{"compound": "Y4Pd2Zn5", "space_group": "No. 10", "method": "r²SCAN", "interband imaginary permittivity ε″ at 3 eV": 7.9, "interband imaginary permittivity ε″ at 5 eV": 6.2}
{"compound": "bcc bismuth", "method": "r2SCAN+rVV10", "interband imaginary permittivity ε″ at 3 eV": 14, "interband imaginary permittivity ε″ at 5 eV": 1.8}
{"compound": "Mg2Pd4BiSb", "space_group": "R-3m", "method": "r²SCAN", "interband imaginary permittivity ε″ at 3 eV": 13, "interband imaginary permittivity ε″ at 5 eV": 6.2}
{"compound": "BaGdCo2O5", "space_group": "No. 123", "method": "r2SCAN+U", "interband imaginary permittivity ε″ at 3 eV": 1.6, "interband imaginary permittivity ε″ at 5 eV": 1.6}
{"compound": "HfNb2C3", "space_group": "No. 71", "method": "r²SCAN", "interband imaginary permittivity ε″ at 0.5 eV": 28, "interband imaginary permittivity ε″ at 0.75 eV": 34, "interband imaginary permittivity ε″ at 1 eV": 19, "interband imaginary permittivity ε″ at 1.25 eV": 13, "interband imaginary permittivity ε″ at 1.5 eV": 9.4, "interband imaginary permittivity ε″ at 2 eV": 7.3}
{"compound": "Co2VAl", "space_group": "No. 225", "method": "r²SCAN", "interband imaginary permittivity ε″ at 3 eV": 27, "interband imaginary permittivity ε″ at 5 eV": 5.3}
{"compound": "Mg3Rh2PdSn3", "space_group": "No. 189", "method": "r²SCAN", "interband imaginary permittivity ε″ at 3 eV": 15, "interband imaginary permittivity ε″ at 5 eV": 8.8}
{"compound": "Mg4In2Bi", "space_group": "No. 122", "method": "r²SCAN", "interband imaginary permittivity ε″ at 0.5 eV": 149, "interband imaginary permittivity ε″ at 0.75 eV": 104, "interband imaginary permittivity ε″ at 1 eV": 61, "interband imaginary permittivity ε″ at 1.25 eV": 45, "interband imaginary permittivity ε″ at 1.5 eV": 35, "interband imaginary permittivity ε″ at 2 eV": 20}
{"compound": "Pd4Au3Sn2", "space_group": "C2/m", "method": "r²SCAN", "interband imaginary permittivity ε″ at 0.5 eV": 60, "interband imaginary permittivity ε″ at 0.75 eV": 43, "interband imaginary permittivity ε″ at 1 eV": 26, "interband imaginary permittivity ε″ at 1.25 eV": 21, "interband imaginary permittivity ε″ at 1.5 eV": 14, "interband imaginary permittivity ε″ at 2 eV": 10}
{"compound": "La2RhIn8", "space_group": "No. 123", "method": "r²SCAN", "interband imaginary permittivity ε″ at 0.5 eV": 56, "interband imaginary permittivity ε″ at 0.75 eV": 43, "interband imaginary permittivity ε″ at 1 eV": 41, "interband imaginary permittivity ε″ at 1.25 eV": 39, "interband imaginary permittivity ε″ at 1.5 eV": 29, "interband imaginary permittivity ε″ at 2 eV": 26}
{"compound": "Ti9GaAl2", "space_group": "No. 123", "method": "r²SCAN", "interband imaginary permittivity ε″ at 3 eV": 15, "interband imaginary permittivity ε″ at 5 eV": 8.3}
{"compound": "Y5Rh4In", "space_group": "No. 123", "method": "r²SCAN", "interband imaginary permittivity ε″ at 0.5 eV": 77, "interband imaginary permittivity ε″ at 0.75 eV": 38, "interband imaginary permittivity ε″ at 1 eV": 29, "interband imaginary permittivity ε″ at 1.25 eV": 21, "interband imaginary permittivity ε″ at 1.5 eV": 17, "interband imaginary permittivity ε″ at 2 eV": 11}
{"compound": "V6Si5", "space_group": "No. 72", "method": "r²SCAN", "interband imaginary permittivity ε″ at 0.5 eV": 62, "interband imaginary permittivity ε″ at 0.75 eV": 45, "interband imaginary permittivity ε″ at 1 eV": 38, "interband imaginary permittivity ε″ at 1.25 eV": 30, "interband imaginary permittivity ε″ at 1.5 eV": 25, "interband imaginary permittivity ε″ at 2 eV": 21}
{"compound": "BaNi4Ga6", "space_group": "No. 187", "method": "r²SCAN", "interband imaginary permittivity ε″ at 0.5 eV": 81, "interband imaginary permittivity ε″ at 0.75 eV": 73, "interband imaginary permittivity ε″ at 1 eV": 45, "interband imaginary permittivity ε″ at 1.25 eV": 33, "interband imaginary permittivity ε″ at 1.5 eV": 27, "interband imaginary permittivity ε″ at 2 eV": 16}
{"compound": "Zr2CoAu", "space_group": "No. 123", "method": "r²SCAN", "interband imaginary permittivity ε″ at 0.5 eV": 107, "interband imaginary permittivity ε″ at 0.75 eV": 58, "interband imaginary permittivity ε″ at 1 eV": 37, "interband imaginary permittivity ε″ at 1.25 eV": 20, "interband imaginary permittivity ε″ at 1.5 eV": 16, "interband imaginary permittivity ε″ at 2 eV": 14}
{"compound": "TiPdPt", "space_group": "No. 62", "method": "r²SCAN", "interband imaginary permittivity ε″ at 3 eV": 24, "interband imaginary permittivity ε″ at 5 eV": 9.4}
{"compound": "Ba2PtAu", "space_group": "P21/m", "method": "r²SCAN", "interband imaginary permittivity ε″ at 3 eV": 11, "interband imaginary permittivity ε″ at 5 eV": 5.1}
{"compound": "RhZnGa2", "space_group": "No. 63", "method": "r²SCAN", "interband imaginary permittivity ε″ at 0.5 eV": 34, "interband imaginary permittivity ε″ at 0.75 eV": 21, "interband imaginary permittivity ε″ at 1 eV": 24, "interband imaginary permittivity ε″ at 1.25 eV": 23, "interband imaginary permittivity ε″ at 1.5 eV": 25, "interband imaginary permittivity ε″ at 2 eV": 15}
{"compound": "CaZn6Si2", "space_group": "P4/mmm", "method": "r²SCAN", "interband imaginary permittivity ε″ at 3 eV": 23, "interband imaginary permittivity ε″ at 5 eV": 4.5}
{"compound": "NbMn4Ga", "space_group": "No. 216", "method": "r²SCAN", "interband imaginary permittivity ε″ at 0.5 eV": 79, "interband imaginary permittivity ε″ at 0.75 eV": 55, "interband imaginary permittivity ε″ at 1 eV": 46, "interband imaginary permittivity ε″ at 1.25 eV": 48, "interband imaginary permittivity ε″ at 1.5 eV": 43, "interband imaginary permittivity ε″ at 2 eV": 32}
{"compound": "BaAu2Si", "space_group": "No. 6", "method": "r²SCAN", "interband imaginary permittivity ε″ at 0.5 eV": 23, "interband imaginary permittivity ε″ at 0.75 eV": 16, "interband imaginary permittivity ε″ at 1 eV": 18, "interband imaginary permittivity ε″ at 1.25 eV": 19, "interband imaginary permittivity ε″ at 1.5 eV": 16, "interband imaginary permittivity ε″ at 2 eV": 15}
{"compound": "CeRu2Ge2", "space_group": "No. 139", "method": "r²SCAN", "interband imaginary permittivity ε″ at 0.5 eV": 38, "interband imaginary permittivity ε″ at 0.75 eV": 39, "interband imaginary permittivity ε″ at 1 eV": 35, "interband imaginary permittivity ε″ at 1.25 eV": 19, "interband imaginary permittivity ε″ at 1.5 eV": 18, "interband imaginary permittivity ε″ at 2 eV": 19}
{"compound": "SrNiBN", "space_group": "No. 129", "method": "r²SCAN", "interband imaginary permittivity ε″ at 0.5 eV": 26, "interband imaginary permittivity ε″ at 0.75 eV": 12, "interband imaginary permittivity ε″ at 1 eV": 9.1, "interband imaginary permittivity ε″ at 1.25 eV": 9.8, "interband imaginary permittivity ε″ at 1.5 eV": 9.9, "interband imaginary permittivity ε″ at 2 eV": 11}
{"compound": "Mg2AgZn", "space_group": "No. 47", "method": "r²SCAN", "interband imaginary permittivity ε″ at 3 eV": 3.8, "interband imaginary permittivity ε″ at 5 eV": 1.7}